## BaIrRhO6 (P312)
PBEsol+SOC results
density of states within about 0.2 eV of the Fermi level: 0.530 states/eV per atom

## 1T-TiSe2 (P-3m1), +2.4% uniaxial strain along [1-100]
LDA results
density of states within about 0.2 eV of the Fermi level: 0.344 states/eV per atom
mean Fermi velocity: 4.174 10⁵ m/s
energy relative to the unstrained cell: 3.617 meV/atom
uniaxial stress, positive in tension: 2.598 GPa

## Ca2PtGaN (P4/mmm)
vdW-DF-cx results
density of states within about 0.2 eV of the Fermi level: 0.674 states/eV per atom

## Ir1 Si1 (P4/nmm, No. 129)
r2SCAN+SOC results
density of states within about 0.2 eV of the Fermi level: 0.598 states/eV per atom